DFT results

Q: What does r2SCAN give for tetragonal ZrNi2Si2 (space group No. 139) (+2% (001) biaxial strain, out-of-plane dimension fixed)?
A: The electronic density of states near the Fermi level (within about 0.2 eV) is 0.532 states/eV per atom, the strain energy Es is 12.55 meV/atom and the average in-plane normal stress (+ tensile, − compressive) is 7.108 GPa.

Task: estimate the r2SCAN result for Y2CuO4 (space group I4/mmm) (remark: doubtful: it includes the strain energy of another functional's geometry).
Answer: ΔEf -3.00 eV atom⁻¹